Calculated properties

Cs₂SiCl₆ in Fm3̄m was studied in MVS, where its calculated band gap equals 4.5 eV.